DFT results

According to B1WC, In4AlN5 [Imm2] (+2.4% uniaxial strain along [010]) has a computed band gap of 0.95 eV.